Calculated properties

Formula, Symmetry, Method, Result
O₁₄Sr₆, P-1, r²SCAN, formation energy -1.8 eV per atom
BiIrO₇Sb, P-1, r²SCAN+rVV10, density 8.79 g/cm³; cohesive energy 4.43 eV/atom
CuLiO₂Sr, Cm, r²SCAN, volume 14 Å³ per atom
KNaO₆Ru₂, P4/mmm, r²SCAN, largest atomic moment 1.21 μB; magnetisation 0.00 T; lead of parallel spins over the best other order -215 meV per magnetic atom
H₄NdPd₃, Imm2, HSE06+D3, density 9.28 g/cm³
Al2HfN3, P42/mmc, r²SCAN, magnetic moment 0.0 μB per atom
N₄Nb₂Ni, Pbam, r²SCAN, largest atomic moment 0.63 μB; magnetisation 0.00 T; size of the spin polarisation at Fermi level 0.00 %; lead of parallel spins over the best other order -25 meV per magnetic atom
BaOPbSr₂, P4/mmm, r²SCAN+rVV10, shear modulus 35 GPa; Young's modulus 83 GPa